{"compound": "AlSiGeTaO₈", "space_group": "I4̄m2", "method": "DFT-LDA", "remark": "doubtful: the cell and its end members may not have kept one structure", "excess enthalpy over a mechanical mixture of I4̄m2 AlSi₂TaO₈ and I4̄m2 AlGe₂TaO₈ [meV per atom]": -16.26}